Simulation summary

Task: estimate the r2SCAN result for BeGeAsP [I2_12_12_1, No. 24].
Answer: mean static relative permittivity ε_s 11.5, average polar phonon energy 43 meV and mean phonon energy 37 meV